Calculated properties

crystal  symmetry  system  theory  remark  result
3R-molybdenum diselenide  -  2D form, 3-layer slab  r²SCAN  -  mh* (harmonic average over directions) 0.902 m_0
Ni3Cu3Al2  P-4m2  neutral vacancy on the aluminum sublattice, relative to the pure elements, supercell of 32 atoms  PET-OMat-S (machine-learned potential)  -  defect formation energy 2.85 eV
BaTe2O6  Cmcm  -  r2SCAN+D4  doubtful: it includes the strain energy of another functional's geometry  ΔEf -1.73 eV/atom
TiSiC2  R3m  neutral interstitial titanium, relative to the pure elements, supercell of 28 atoms  revPBE  doubtful: it includes the strain energy of another functional's geometry  defect formation energy 1.92 eV
bcc antimony  -  -  GGA-PBEsol  doubtful  electronic density of states near the Fermi level (within about 0.4 eV) 0.624 states/eV per atom
LiFe6SiGe3  R3m  -  PET-OMat-S (machine-learned potential)  -  volume 12.6 Å³/atom
cadmium telluride (CdTe)  -  (10-10) slab, around 12 angstroms thick, outermost tellurium swapped out for sulfur  LDA  -  ionisation energy 5.73 eV
FeTi2S4  C2/m  (001) surface, 15.2 Å film  r²SCAN  -  electronic density of states near the Fermi level (within about 0.2 eV) 0.441 states/eV per atom